{"compound": "a-WO3 surface (4.1 OH nm⁻²) representing the native oxide of tungsten", "system": "reaction H2 → H* + H*, 1.46 nm² cell", "method": "r²SCAN+rVV10", "remark": "this method missed its lab check on barriers; one patch of a glass that a learned potential made", "activation barrier from the adsorbed state [eV]": 1.74, "transition-state energy relative to the separated reactants [eV]": 1.65}